- Ca2Pd3In (R-3m): AM05 density of states within about 0.2 eV of the Fermi energy 0.435 states/eV per atom